Calculated properties

Compound, Space group, System, Method, Result
magnesia (MgO), -, "carbon at the magnesium position (CMg), charge state +2, C relaxed off-center", DFT (PBEsol), distance r(C–O) to the 3 nearest O atoms adjacent to C or to its site before relaxation 1.31 angstrom; longitudinal force constant between C and each of the 3 nearest O atoms neighboring it or its starting site 31.7 eV/Å²; d(C–O) for the 4th–6th nearest O atoms among those neighbouring C or its original site 2.83 angstrom; k_stretch(C–O) for the 4th–6th closest O to C among those adjacent to it or to its initial site -1.4 eV/Å²
monoclinic HfO2, P21/c, "C on Hf's site, neutral, C relaxed off the site, like an interstitial beside a vacancy", DFT (PBEsol), interatomic distance between C and the 7th nearest of the oxygen atoms neighboring it or its starting position 3.27 angstrom; stretching constant k(C–O) for the 7th nearest O among atoms neighboring C or its starting site -0.6 eV/Å²; interatomic distance between C and the 8th nearest of the oxygen atoms neighboring it or its starting position 3.30 angstrom; stretching constant k(C–O) for the 8th nearest O among atoms neighboring C or its starting site -0.6 eV/Å²